Calculated properties

Q: What does r²SCAN give for ZnScGaO$_4$ (space group R3m, no. 160)?
A: The refractive index n$_⊥$ for polarisation normal to c is 2.021 and the refractive index n$_c$ (E ∥ c) is 1.990.

Q: What does r²SCAN give for chernovite (yttrium arsenate) (temp. 600 K)?
A: The 50% quantile of the κ$_L$-weighted phonon frequency distribution for a 100 nm grain size is 99 cm^-1 and the 90% quantile of the κ$_L$-weighted phonon frequency distribution for a 100 nm grain size is 245 cm^-1.

Q: What does r²SCAN give for Cs$_2$Cu$_3$IrF$_{12}$ (space group R$\bar{3}$m, no. 166)?
A: The magnetic moment at the Ir site is 0.50 μB.

Task: estimate the r²SCAN result for trigonal yttrium oxyfluoride.
Answer: α$_V$/3 at 1000 K 13.4 10⁻⁶/K

Q: What does r2SCAN and r2SCAN+rVV10 give for GaAlSb$_2$ (space group R3m, no. 160)?
A: The ε$_{inf}$ is 12.5, the vibrational part of the static dielectric constant is 1.23, the refraction index is 3.54, the refractive index anisotropy (Δn) is 0.039, the sub-gap reflectivity R is 0.313 and the electronic polarisability is 21.8 Å³ per formula unit.

Q: What does r2SCAN+U give for Ca$_2$FeAsO$_6$ (space group P4mm, no. 99) (remark: has imaginary modes)?
A: The largest imaginary phonon frequency is -19 cm^-1, the ω$_{max}$ is 829 cm^-1 and the frequency of the highest longitudinal optical (LO) mode at the Γ point is 823 cm^-1.

Q: What does r²SCAN give for tetragonal lithium indium oxide?
A: The Fröhlich coupling constant α for electrons is 1.68, the stabilisation energy of the electron polaron is 109 meV, the electron-polaron mass m$_{pol}$ is 0.42 mₑ, the valence-band Fröhlich constant is 4.17, the E$_{bind}$ of the hole polaron is 279 meV and the averaged LO-phonon energy E$_{LO}$ is 64 meV.

Task: estimate the r²SCAN result for ZnMn$_2$S$_4$ (space group Fd$\bar{3}$m, no. 227).
Answer: mean Zn on-site force constant 93 N/m, mean Mn on-site force constant 129 N/m and mean S on-site force constant 108 N/m